Task: estimate the r2SCAN+U result for Cu3Fe2(SeO3)6 (#14).
Answer: shortest Se–O bond length 1.69 Å, shortest Cu–O bond length 1.92 Å and shortest Fe–O bond length 1.98 Å